Calculated properties

| Compound | Symmetry | Case | Theory | Remark | Result |
|---|---|---|---|---|---|
| B2 RuAl | Pm-3m | - | LAK | not checked against measurements | ballistic-limit conductance per cross-sectional area, current crossing the (001) plane 1.26 ×10¹⁵ S/m²; ballistic-limit conductance per cross-sectional area, current crossing the (110) plane 1.36 ×10¹⁵ S/m²; ballistic-limit conductance per cross-sectional area, current crossing the (111) plane 1.39 ×10¹⁵ S/m²; ballistic conductance per area, mean over all planes 1.34 ×10¹⁵ S/m² |
| orthorhombic PPtSc | Pnma, No. 62 | geometry optimized at the r²SCAN level, axis convention b < a < c | DFT-r2SCAN | its Fermi surface is small, so slight doping could change this greatly | ballistic-limit conductance per cross-sectional area, current crossing the (111) plane 0.0520 ×10¹⁵ S/m² |
| hexagonal CdLaPd | P-62m, No. 189 | r2SCAN-optimized geometry | DFT-PBEsol | - | ballistic-limit conductance per cross-sectional area, current crossing the (0001) plane 0.503 ×10¹⁵ S/m²; ballistic-limit conductance per cross-sectional area, current crossing the (10-10) plane 0.347 ×10¹⁵ S/m²; ballistic-limit conductance per cross-sectional area, current crossing the (11-20) plane 0.349 ×10¹⁵ S/m²; ballistic-limit conductance per cross-sectional area, current crossing the (10-11) plane 0.490 ×10¹⁵ S/m² |
| orthorhombic RhSi | Pnma, No. 62 | - | r2SCAN with spin–orbit coupling | not checked against measurements | ballistic-limit conductance per cross-sectional area, current crossing the (111) plane 0.315 ×10¹⁵ S/m²; ballistic conductance per area, mean over all planes 0.255 ×10¹⁵ S/m² |
| tetragonal Nb$_{4}$O$_{6}$Sr | P4/mmm, No. 123 | r2SCAN-optimized geometry | r2SCAN with spin–orbit coupling | - | ballistic-limit conductance per cross-sectional area, current crossing the (001) plane 0.0408 ×10¹⁵ S/m²; ballistic-limit conductance per cross-sectional area, current crossing the (100) plane 0.354 ×10¹⁵ S/m²; ballistic-limit conductance per cross-sectional area, current crossing the (110) plane 0.357 ×10¹⁵ S/m²; ballistic-limit conductance per cross-sectional area, current crossing the (101) plane 0.343 ×10¹⁵ S/m²; ballistic-limit conductance per cross-sectional area, current crossing the (111) plane 0.352 ×10¹⁵ S/m² |
| hexagonal La$_{5}$PPb$_{3}$ | P6$_{3}$/mcm, No. 193 | r2SCAN-optimized geometry | DFT-r2SCAN | its Fermi surface is small, so slight doping could change this greatly | ballistic-limit conductance per cross-sectional area, current crossing the (0001) plane 0.0276 ×10¹⁵ S/m²; ballistic-limit conductance per cross-sectional area, current crossing the (10-10) plane 0.0236 ×10¹⁵ S/m²; ballistic-limit conductance per cross-sectional area, current crossing the (11-20) plane 0.0238 ×10¹⁵ S/m²; ballistic-limit conductance per cross-sectional area, current crossing the (10-11) plane 0.0264 ×10¹⁵ S/m² |
| orthorhombic Ag$_{2}$La | Imma, No. 74 | relaxed using the r2SCAN functional, a the shortest axis and c the longest | DFT-r2SCAN | - | ballistic-limit conductance per cross-sectional area, current crossing the (111) plane 0.520 ×10¹⁵ S/m² |
| La2TeI2 | R-3m | r2SCAN structure | DFT-r2SCAN | without dispersion, so weakly bound layers or chains may lie too far apart | ballistic-limit conductance per cross-sectional area, current crossing the (0001) plane 0.0130 ×10¹⁵ S/m²; ballistic-limit conductance per cross-sectional area, current crossing the (10-10) plane 0.263 ×10¹⁵ S/m²; ballistic-limit conductance per cross-sectional area, current crossing the (11-20) plane 0.261 ×10¹⁵ S/m²; ballistic-limit conductance per cross-sectional area, current crossing the (10-11) plane 0.262 ×10¹⁵ S/m² |
| delta-NTa | - | r2SCAN-optimized geometry | LAK | the lattice has imaginary phonons at 295 K in one or more functionals | ballistic-limit conductance per cross-sectional area, current crossing the (001) plane 1.48 ×10¹⁵ S/m²; ballistic-limit conductance per cross-sectional area, current crossing the (110) plane 1.64 ×10¹⁵ S/m²; ballistic-limit conductance per cross-sectional area, current crossing the (111) plane 1.68 ×10¹⁵ S/m² |
| orthorhombic GeOsTi | Ima2, No. 46 | r²SCAN meta-GGA geometry, axes labelled b, a, c from longest to shortest | DFT-HSE06 | - | ballistic-limit conductance per cross-sectional area, current crossing the (001) plane 0.0896 ×10¹⁵ S/m²; ballistic-limit conductance per cross-sectional area, current crossing the (100) plane 0.166 ×10¹⁵ S/m²; ballistic-limit conductance per cross-sectional area, current crossing the (010) plane 0.0826 ×10¹⁵ S/m²; ballistic-limit conductance per cross-sectional area, current crossing the (110) plane 0.157 ×10¹⁵ S/m²; ballistic-limit conductance per cross-sectional area, current crossing the (101) plane 0.135 ×10¹⁵ S/m²; ballistic-limit conductance per cross-sectional area, current crossing the (011) plane 0.0924 ×10¹⁵ S/m² |
| Ti6O | P-31c | r2SCAN structure | DFT-HSE06 | - | ballistic-limit conductance per cross-sectional area, current crossing the (0001) plane 0.316 ×10¹⁵ S/m²; ballistic-limit conductance per cross-sectional area, current crossing the (10-10) plane 0.296 ×10¹⁵ S/m²; ballistic-limit conductance per cross-sectional area, current crossing the (11-20) plane 0.297 ×10¹⁵ S/m²; ballistic-limit conductance per cross-sectional area, current crossing the (10-11) plane 0.295 ×10¹⁵ S/m² |
| tetragonal In$_{8}$IrLa$_{2}$ | P4/mmm, No. 123 | r2SCAN-optimized geometry | DFT-r2SCAN | - | ballistic-limit conductance per cross-sectional area, current crossing the (001) plane 0.264 ×10¹⁵ S/m²; ballistic-limit conductance per cross-sectional area, current crossing the (100) plane 0.464 ×10¹⁵ S/m²; ballistic-limit conductance per cross-sectional area, current crossing the (110) plane 0.485 ×10¹⁵ S/m²; ballistic-limit conductance per cross-sectional area, current crossing the (101) plane 0.451 ×10¹⁵ S/m²; ballistic-limit conductance per cross-sectional area, current crossing the (111) plane 0.472 ×10¹⁵ S/m² |
| alpha-W | - | - | DFT-r2SCAN | not checked against measurements | ballistic-limit conductance per cross-sectional area, current crossing the (001) plane 0.884 ×10¹⁵ S/m²; ballistic-limit conductance per cross-sectional area, current crossing the (110) plane 0.803 ×10¹⁵ S/m²; ballistic-limit conductance per cross-sectional area, current crossing the (111) plane 0.844 ×10¹⁵ S/m²; ballistic conductance per area, mean over all planes 0.844 ×10¹⁵ S/m² |
| orthorhombic IrZr | Cmcm, No. 63 | - | LAK | not checked against measurements | ballistic-limit conductance per cross-sectional area, current crossing the (001) plane 0.348 ×10¹⁵ S/m²; ballistic-limit conductance per cross-sectional area, current crossing the (100) plane 0.614 ×10¹⁵ S/m²; ballistic-limit conductance per cross-sectional area, current crossing the (010) plane 0.192 ×10¹⁵ S/m²; ballistic-limit conductance per cross-sectional area, current crossing the (110) plane 0.607 ×10¹⁵ S/m²; ballistic-limit conductance per cross-sectional area, current crossing the (101) plane 0.550 ×10¹⁵ S/m²; ballistic-limit conductance per cross-sectional area, current crossing the (011) plane 0.342 ×10¹⁵ S/m² |
| tetragonal Ge$_{3}$Ta$_{5}$ | I4/mcm, No. 140 | r2SCAN-optimized geometry | DFT-HSE06 | - | ballistic-limit conductance per cross-sectional area, current crossing the (001) plane 0.269 ×10¹⁵ S/m²; ballistic-limit conductance per cross-sectional area, current crossing the (100) plane 0.226 ×10¹⁵ S/m²; ballistic-limit conductance per cross-sectional area, current crossing the (110) plane 0.230 ×10¹⁵ S/m²; ballistic-limit conductance per cross-sectional area, current crossing the (101) plane 0.266 ×10¹⁵ S/m²; ballistic-limit conductance per cross-sectional area, current crossing the (111) plane 0.263 ×10¹⁵ S/m² |
| orthorhombic Ni$_{3}$Sb | Pmmn, No. 59 | relaxed using the r2SCAN functional, a the shortest axis and b the longest | DFT-HSE06 | - | ballistic-limit conductance per cross-sectional area, current crossing the (001) plane 0.884 ×10¹⁵ S/m²; ballistic-limit conductance per cross-sectional area, current crossing the (100) plane 0.985 ×10¹⁵ S/m²; ballistic-limit conductance per cross-sectional area, current crossing the (010) plane 0.753 ×10¹⁵ S/m²; ballistic-limit conductance per cross-sectional area, current crossing the (110) plane 0.938 ×10¹⁵ S/m²; ballistic-limit conductance per cross-sectional area, current crossing the (101) plane 0.980 ×10¹⁵ S/m²; ballistic-limit conductance per cross-sectional area, current crossing the (011) plane 0.809 ×10¹⁵ S/m² |
| hexagonal AsPdSr | P6$_{3}$/mmc, No. 194 | r2SCAN-optimized geometry | DFT-HSE06 | - | ballistic-limit conductance per cross-sectional area, current crossing the (0001) plane 0.0516 ×10¹⁵ S/m²; ballistic-limit conductance per cross-sectional area, current crossing the (10-10) plane 0.485 ×10¹⁵ S/m²; ballistic-limit conductance per cross-sectional area, current crossing the (11-20) plane 0.500 ×10¹⁵ S/m²; ballistic-limit conductance per cross-sectional area, current crossing the (10-11) plane 0.448 ×10¹⁵ S/m² |
| orthorhombic LaLiSn$_{2}$ | Cmcm, No. 63 | r²SCAN meta-GGA geometry, axes labelled b, a, c from longest to shortest | DFT-HSE06 | - | ballistic-limit conductance per cross-sectional area, current crossing the (111) plane 0.255 ×10¹⁵ S/m² |
| V2B3 | Cmcm | - | DFT-r2SCAN | not checked against measurements | ballistic-limit conductance per cross-sectional area, current crossing the (001) plane 0.859 ×10¹⁵ S/m²; ballistic-limit conductance per cross-sectional area, current crossing the (100) plane 0.749 ×10¹⁵ S/m²; ballistic-limit conductance per cross-sectional area, current crossing the (010) plane 0.612 ×10¹⁵ S/m²; ballistic-limit conductance per cross-sectional area, current crossing the (110) plane 0.746 ×10¹⁵ S/m²; ballistic-limit conductance per cross-sectional area, current crossing the (101) plane 0.768 ×10¹⁵ S/m²; ballistic-limit conductance per cross-sectional area, current crossing the (011) plane 0.855 ×10¹⁵ S/m² |
| tetragonal Pb$_{2}$Pd | I4/mcm, No. 140 | r2SCAN-optimized geometry | LAK | - | ballistic-limit conductance per cross-sectional area, current crossing the (001) plane 0.576 ×10¹⁵ S/m²; ballistic-limit conductance per cross-sectional area, current crossing the (100) plane 0.619 ×10¹⁵ S/m²; ballistic-limit conductance per cross-sectional area, current crossing the (110) plane 0.611 ×10¹⁵ S/m²; ballistic-limit conductance per cross-sectional area, current crossing the (101) plane 0.606 ×10¹⁵ S/m²; ballistic-limit conductance per cross-sectional area, current crossing the (111) plane 0.603 ×10¹⁵ S/m² |
| ZrNi2Si2 | I4/mmm | - | DFT-r2SCAN | not checked against measurements | ballistic-limit conductance per cross-sectional area, current crossing the (001) plane 0.908 ×10¹⁵ S/m²; ballistic-limit conductance per cross-sectional area, current crossing the (100) plane 0.699 ×10¹⁵ S/m²; ballistic-limit conductance per cross-sectional area, current crossing the (110) plane 0.671 ×10¹⁵ S/m²; ballistic-limit conductance per cross-sectional area, current crossing the (101) plane 0.747 ×10¹⁵ S/m²; ballistic-limit conductance per cross-sectional area, current crossing the (111) plane 0.682 ×10¹⁵ S/m²; ballistic conductance per area, mean over all planes 0.774 ×10¹⁵ S/m² |
| tetragonal CdLa$_{2}$Rh$_{2}$ | P4/mbm, No. 127 | r2SCAN-optimized geometry | DFT-PBEsol | - | ballistic-limit conductance per cross-sectional area, current crossing the (001) plane 0.376 ×10¹⁵ S/m²; ballistic-limit conductance per cross-sectional area, current crossing the (100) plane 0.285 ×10¹⁵ S/m²; ballistic-limit conductance per cross-sectional area, current crossing the (110) plane 0.271 ×10¹⁵ S/m²; ballistic-limit conductance per cross-sectional area, current crossing the (101) plane 0.360 ×10¹⁵ S/m²; ballistic-limit conductance per cross-sectional area, current crossing the (111) plane 0.349 ×10¹⁵ S/m² |
| Cu3Au-type Au$_{3}$Li | - | r2SCAN-optimized geometry | DFT-PBEsol | - | ballistic-limit conductance per cross-sectional area, current crossing the (001) plane 0.563 ×10¹⁵ S/m²; ballistic-limit conductance per cross-sectional area, current crossing the (110) plane 0.602 ×10¹⁵ S/m²; ballistic-limit conductance per cross-sectional area, current crossing the (111) plane 0.605 ×10¹⁵ S/m² |
| B2 AuLu | - | r2SCAN-optimized geometry | r2SCAN with spin–orbit coupling | - | ballistic-limit conductance per cross-sectional area, current crossing the (001) plane 0.591 ×10¹⁵ S/m²; ballistic-limit conductance per cross-sectional area, current crossing the (110) plane 0.668 ×10¹⁵ S/m²; ballistic-limit conductance per cross-sectional area, current crossing the (111) plane 0.715 ×10¹⁵ S/m² |